Computed values

| Compound | Space group | Functional | Remark | Result |
|---|---|---|---|---|
| GeSb2Te | R3m | r2SCAN+rVV10 | - | B0 28 GPa |
| CuGaGe2P4(1 1 1) | I-42m | DFT-r2SCAN | may be polar | E_surf 1.03 J/m2 |